Calculated properties

| compound | case | theory | remark | result |
|---|---|---|---|---|
| gas-phase dissociation EtCHO → CH3CHCHO + H | parent molecule: propanal | B2GP-PLYP-D3(BJ)//ωB97X-D3(BJ) | not checked against measurements | bond dissociation energy D_0 3.76 eV |
| amorphous InGaZnO_x (In/Ga/Zn molar ratio 1/3/2) | O atom (bonded to 2 In and 1 Ga at 1.82 to 2.09 Å), sample 3, generated by quenching, no defect introduced | r2SCAN with semicore states | such values missed their lab check; a learned potential made the glass | ¹⁷O quadrupolar coupling constant C_Q 4.29 MHz |
| α-cristobalite SiO₂(101) with 4.9 F atoms per nm² | ligand transfer F* + BBr3 → Br* + BFBr2, which hands Br to a top Si atom (originally bonded to 3 O and 1 F), 1.63 nm² surface cell | rev-vdW-DF2//r2SCAN+rVV10 | r2SCAN+rVV10 missed its lab check on barriers | activation energy from the adsorbed state 1.36 eV; energy of the transition state relative to the isolated reactants 1.07 eV; reverse activation energy from the adsorbed products 1.44 eV; overall barrier including desorption (largest rise from any state to a later one) 1.36 eV |
| B–Rb pair (neutral atoms, isolated) | energies in the center-of-mass system, collision at zero impact parameter, lowest state found | scalar-relativistic Hartree-Fock | not checked against measurements | minimum interatomic separation R_min in a collision at 1 eV 2.113 Å; minimum interatomic separation R_min in a collision at 3 eV 1.824 Å; minimum interatomic separation R_min in a collision at 10 eV 1.421 Å; minimum interatomic separation R_min in a collision at 30 eV 1.115 Å; minimum interatomic separation R_min in a collision at 100 eV 0.824 Å; minimum interatomic separation R_min in a collision at 300 eV 0.574 Å |
| bare α-Al2O3(0001) | ligand transfer O* + BBr3 → O-BBr2* + Br*, which hands Br to a top Al atom (originally bonded to 3 O), 1.37 nm² cell | r2SCAN+rVV10 | not checked against measurements | activation energy from the adsorbed state 0.12 eV; energy of the transition state relative to the isolated reactants -0.70 eV; Ea,rev 2.62 eV; overall barrier height, max(Ej − Ei) for state j after state i 0.12 eV |
| W (110), bare | reaction MoOCl4 → MoOCl3* + Cl* at a full inhibitor layer of trimethoxy(propyl)silane (bound by Si(nPr)(OMe)3 → SiC5H13O2* + CH2O* + ½ H2; 2.0 per nm²), less one molecule per cell,, 1.48 nm² supercell | r2SCAN+rVV10 | not checked against measurements; an unconfirmed saddle; other bonds change too; the reference layer relaxed to a lower form | apparent barrier (transition state vs. separated reactants) -6.51 eV; activation barrier from the adsorbed state 0.04 eV |
| Ru interstitial in a-Ta₂O₅ | net charge +1, Fermi energy at midgap, cell average over ground-state sites | PBEsol on r2SCAN geometries | not checked against measurements; a learned potential made the glass | solution energy referenced to bulk Ru 2.03 eV; E_sol (ref. free Ru atom) -5.74 eV |
| second transition state in the aqueous cleavage of the Ge-O bond of GeH3-OH by HF with H3O⁺ | 3 further explicit waters, etchant at 1 mol/L, its parts already together, associative path; at this point: Ge-O breaks | ωB97M-V/SMD//B3LYP-D4 | - | partial charge on the central Ge from IAO population analysis 0.89 e; IAO charge q(O) of the leaving atom -0.76 e |